Computed values

We ran harmonic transition-state theory on rev-vdW-DF2 on the loss of one H atom from adsorbed HCOOH to the Mo(321) surface, leaving COOH* and H*, at a C6H6 precoverage of 1.2 per nm² (in-plane cell area 1.67 nm²) (remark: this method missed its lab check on clean surfaces' barriers; any barrier to entering the layer is left out) and found that its log10 of the reactive sticking coefficient at 300 °C, neglecting site blocking by the layer is 0.0.
We ran harmonic transition-state theory on RPBE//rev-vdW-DF2 on the reaction Ir(EtCp)(chd)* → Ir(EtCp)* + chd* on Ir(111) precovered with 3.7 NH per nm² (1.61 nm² cell, chd: 1,3-cyclohexadiene) (remark: the layer has a lower arrangement that the search missed; the search may have missed a lower arrangement of the layer; DFT didn't follow the whole path; may be too fast, as any rise to the separated fragments isn't counted) and found that its log10 of the reactive sticking coefficient at 300 °C, neglecting site blocking by the layer is -21.7.